Relaxed structures from a DFT study of C on N's site next to Ti on Al's site in AlN (P63mc)

They can include metastable forms, forms that only their symmetry keeps from distorting, and reference structures, such as a clean host or a free molecule. Many lattices were held, and may come from another functional. Learned potentials proposed many of the starting structures, and made any amorphous part.

A supercell with the defect (35 Al, 1 C, 35 N and 1 Ti atoms), relaxed in r2SCAN:
72
Lattice="-7.7678 -2.6908 -4.9789 7.7678 2.6908 -4.9789 4.6607 -8.0725 4.9789" pbc="T T T"
N -1.559 -0.904 -8.053
N 1.555 -0.887 -8.057
Al 0.01 -1.769 -7.455
C -1.553 -4.486 -5.621
N 1.588 -4.481 -5.563
N 4.662 -4.491 -5.573
N -3.129 -1.773 -5.563
N 0.016 -1.77 -5.564
N 3.103 -1.798 -5.573
N 4.661 0.9 -5.574
Al 1.552 -6.276 -4.979
Al 4.655 -6.281 -4.977
Al -3.135 -3.575 -4.98
Al 0.028 -3.573 -4.981
Al 3.123 -3.585 -4.974
Al -1.558 -0.906 -4.978
Al 1.56 -0.889 -4.974
Al 4.65 -0.89 -5.019
Al 6.207 1.795 -4.977
N -4.646 -6.278 -3.082
N -1.551 -6.292 -3.066
N 1.556 -6.279 -3.08
N 4.654 -6.293 -3.078
N 7.767 -6.285 -3.078
N 6.217 -3.661 -3.111
N -3.117 -3.583 -3.065
N 0.015 -3.58 -3.064
N 3.118 -3.585 -3.073
N -1.56 -0.898 -3.08
N 1.544 -0.891 -3.077
N 4.599 -0.862 -3.112
N 7.833 -0.862 -3.113
Al -3.104 -7.183 -2.492
Al 0.004 -7.174 -2.491
Al 3.102 -7.182 -2.485
Al 6.215 -7.173 -2.485
Al -4.664 -4.486 -2.493
Al -1.552 -4.485 -2.524
Al 1.561 -4.487 -2.491
Al 4.648 -4.513 -2.475
Al 7.785 -4.507 -2.475
Al -3.109 -1.795 -2.491
Al -0.007 -1.787 -2.491
Al 3.077 -1.795 -2.475
Ti 6.214 -1.795 -2.543
Al 9.354 -1.795 -2.478
Al 4.644 0.92 -2.474
N -1.56 -9.861 -0.587
N 0.009 -7.173 -0.594
N 3.103 -7.185 -0.587
N 6.218 -7.175 -0.586
N -1.551 -4.485 -0.585
N 1.564 -4.491 -0.595
N 4.651 -4.518 -0.585
N 7.783 -4.511 -0.585
N 10.872 -4.487 -0.587
N -0.01 -1.782 -0.594
N 3.072 -1.791 -0.584
Al -0.01 -8.96 0.005
Al -1.549 -6.293 -0.039
Al 1.557 -6.28 0.002
Al 4.656 -6.297 0.006
Al 7.771 -6.287 0.006
Al 0.018 -3.578 -0.041
Al 3.115 -3.588 -0.001
Al 6.216 -3.619 -0.002
Al 1.538 -0.889 0.005
N 1.552 -6.277 1.905
N 4.656 -6.286 1.904
N 7.759 -6.273 1.902
Al 3.106 -7.181 2.494
Al 6.21 -7.173 2.495

A supercell with the defect (35 Al, 1 C, 35 N and 1 Ti atoms), relaxed in HSE06:
72
Lattice="-7.7678 -2.6908 -4.9789 7.7678 2.6908 -4.9789 4.6607 -8.0725 4.9789" pbc="T T T"
N -1.559 -0.904 -8.053
N 1.555 -0.888 -8.056
Al 0.01 -1.769 -7.455
C -1.553 -4.486 -5.627
N 1.588 -4.481 -5.563
N 4.662 -4.49 -5.572
N -3.13 -1.772 -5.563
N 0.016 -1.769 -5.564
N 3.104 -1.797 -5.572
N 4.661 0.9 -5.573
Al 1.552 -6.276 -4.979
Al 4.654 -6.281 -4.978
Al -3.135 -3.575 -4.982
Al 0.028 -3.573 -4.983
Al 3.124 -3.585 -4.974
Al -1.558 -0.906 -4.979
Al 1.561 -0.889 -4.974
Al 4.651 -0.891 -5.019
Al 6.207 1.795 -4.977
N -4.647 -6.278 -3.082
N -1.551 -6.292 -3.066
N 1.556 -6.279 -3.08
N 4.655 -6.293 -3.078
N 7.767 -6.284 -3.078
N 6.217 -3.654 -3.109
N -3.117 -3.584 -3.066
N 0.015 -3.58 -3.064
N 3.118 -3.585 -3.072
N -1.56 -0.898 -3.08
N 1.545 -0.891 -3.077
N 4.605 -0.866 -3.109
N 7.826 -0.865 -3.11
Al -3.104 -7.183 -2.492
Al 0.003 -7.174 -2.491
Al 3.102 -7.181 -2.485
Al 6.215 -7.174 -2.485
Al -4.664 -4.486 -2.493
Al -1.552 -4.486 -2.525
Al 1.56 -4.487 -2.491
Al 4.649 -4.512 -2.475
Al 7.785 -4.507 -2.475
Al -3.109 -1.795 -2.492
Al -0.006 -1.787 -2.491
Al 3.078 -1.795 -2.475
Ti 6.214 -1.795 -2.541
Al 9.353 -1.795 -2.478
Al 4.644 0.919 -2.474
N -1.56 -9.861 -0.586
N 0.008 -7.173 -0.594
N 3.102 -7.186 -0.587
N 6.218 -7.174 -0.586
N -1.551 -4.485 -0.587
N 1.564 -4.491 -0.594
N 4.65 -4.518 -0.584
N 7.783 -4.511 -0.585
N 10.872 -4.487 -0.587
N -0.011 -1.783 -0.593
N 3.072 -1.791 -0.584
Al -0.011 -8.96 0.004
Al -1.549 -6.293 -0.039
Al 1.557 -6.28 0.001
Al 4.655 -6.297 0.006
Al 7.771 -6.287 0.006
Al 0.017 -3.578 -0.041
Al 3.115 -3.588 -0.002
Al 6.216 -3.62 -0.004
Al 1.538 -0.889 0.005
N 1.552 -6.277 1.905
N 4.656 -6.286 1.904
N 7.76 -6.274 1.903
Al 3.106 -7.181 2.493
Al 6.21 -7.173 2.495

A supercell with the defect (35 Al, 1 C, 35 N and 1 Ti atoms), relaxed in PBEsol:
72
Lattice="-7.7678 -2.6908 -4.9789 7.7678 2.6908 -4.9789 4.6607 -8.0725 4.9789" pbc="T T T"
N -1.559 -0.904 -8.053
N 1.553 -0.888 -8.055
Al 0.008 -1.771 -7.454
C -1.553 -4.486 -5.631
N 1.587 -4.481 -5.562
N 4.662 -4.49 -5.572
N -3.13 -1.773 -5.562
N 0.016 -1.771 -5.562
N 3.103 -1.798 -5.572
N 4.662 0.9 -5.573
Al 1.552 -6.275 -4.979
Al 4.654 -6.28 -4.977
Al -3.134 -3.576 -4.983
Al 0.026 -3.574 -4.984
Al 3.124 -3.585 -4.974
Al -1.558 -0.907 -4.978
Al 1.561 -0.889 -4.974
Al 4.652 -0.891 -5.021
Al 6.207 1.796 -4.976
N -4.648 -6.278 -3.082
N -1.551 -6.292 -3.067
N 1.557 -6.279 -3.079
N 4.654 -6.292 -3.077
N 7.766 -6.283 -3.077
N 6.217 -3.654 -3.11
N -3.117 -3.584 -3.066
N 0.015 -3.58 -3.064
N 3.119 -3.584 -3.072
N -1.56 -0.898 -3.079
N 1.546 -0.891 -3.076
N 4.605 -0.866 -3.111
N 7.826 -0.866 -3.112
Ti 6.214 -1.795 -2.552
Al -3.104 -7.183 -2.492
Al 0.004 -7.174 -2.491
Al 3.102 -7.181 -2.485
Al 6.215 -7.173 -2.484
Al -4.665 -4.486 -2.493
Al -1.552 -4.486 -2.527
Al 1.561 -4.487 -2.491
Al 4.649 -4.51 -2.474
Al 7.784 -4.504 -2.474
Al -3.11 -1.794 -2.492
Al -0.006 -1.787 -2.491
Al 3.08 -1.796 -2.474
Al 9.351 -1.796 -2.477
Al 4.646 0.918 -2.473
N -1.56 -9.86 -0.585
N 0.009 -7.173 -0.594
N 3.103 -7.186 -0.586
N 6.218 -7.174 -0.585
N -1.55 -4.485 -0.59
N 1.565 -4.491 -0.594
N 4.651 -4.518 -0.583
N 7.783 -4.51 -0.583
N 10.872 -4.486 -0.586
N -0.011 -1.782 -0.593
N 3.072 -1.791 -0.582
Al -0.011 -8.959 0.005
Al -1.549 -6.291 -0.04
Al 1.558 -6.28 0.002
Al 4.656 -6.298 0.006
Al 7.771 -6.288 0.006
Al 0.017 -3.579 -0.043
Al 3.115 -3.588 -0.001
Al 6.216 -3.618 -0.005
Al 1.537 -0.889 0.005
N 1.552 -6.277 1.905
N 4.656 -6.286 1.905
N 7.76 -6.274 1.904
Al 3.105 -7.181 2.494
Al 6.211 -7.173 2.495

A supercell with the defect (35 Al, 1 C, 35 N and 1 Ti atoms), relaxed in RPBE:
72
Lattice="-7.7678 -2.6908 -4.9789 7.7678 2.6908 -4.9789 4.6607 -8.0725 4.9789" pbc="T T T"
N -1.56 -0.905 -8.053
N 1.555 -0.887 -8.056
Al 0.009 -1.77 -7.455
C -1.553 -4.486 -5.621
N 1.587 -4.481 -5.562
N 4.661 -4.491 -5.572
N -3.129 -1.774 -5.562
N 0.016 -1.771 -5.563
N 3.103 -1.798 -5.573
N 4.662 0.901 -5.573
Al 1.551 -6.275 -4.979
Al 4.654 -6.28 -4.978
Al -3.133 -3.576 -4.981
Al 0.026 -3.575 -4.982
Al 3.124 -3.585 -4.974
Al -1.558 -0.907 -4.979
Al 1.561 -0.889 -4.974
Al 4.651 -0.891 -5.022
Al 6.207 1.796 -4.976
N -4.646 -6.278 -3.082
N -1.551 -6.292 -3.066
N 1.557 -6.279 -3.079
N 4.654 -6.293 -3.077
N 7.767 -6.284 -3.077
N 6.217 -3.661 -3.112
N -3.117 -3.584 -3.065
N 0.015 -3.58 -3.063
N 3.119 -3.584 -3.072
N -1.56 -0.898 -3.08
N 1.544 -0.891 -3.076
N 4.599 -0.863 -3.113
N 7.832 -0.862 -3.113
Al -3.104 -7.183 -2.493
Al 0.004 -7.174 -2.491
Al 3.102 -7.182 -2.485
Al 6.215 -7.173 -2.485
Al -4.665 -4.487 -2.494
Al -1.552 -4.486 -2.528
Al 1.562 -4.487 -2.492
Al 4.649 -4.512 -2.475
Al 7.785 -4.506 -2.474
Al -3.11 -1.794 -2.492
Al -0.007 -1.787 -2.492
Al 3.078 -1.795 -2.474
Ti 6.214 -1.795 -2.546
Al 9.353 -1.795 -2.477
Al 4.644 0.919 -2.474
N -1.56 -9.86 -0.586
N 0.01 -7.173 -0.594
N 3.103 -7.186 -0.586
N 6.218 -7.174 -0.586
N -1.55 -4.485 -0.589
N 1.566 -4.491 -0.594
N 4.651 -4.517 -0.583
N 7.782 -4.51 -0.583
N 10.872 -4.487 -0.586
N -0.011 -1.782 -0.593
N 3.073 -1.791 -0.582
Al -0.011 -8.96 0.005
Al -1.549 -6.292 -0.041
Al 1.558 -6.28 0.002
Al 4.656 -6.298 0.006
Al 7.771 -6.287 0.006
Al 0.018 -3.578 -0.044
Al 3.116 -3.587 -0.002
Al 6.216 -3.617 -0.003
Al 1.538 -0.888 0.005
N 1.552 -6.276 1.905
N 4.655 -6.286 1.905
N 7.759 -6.273 1.903
Al 3.105 -7.181 2.493
Al 6.21 -7.173 2.495
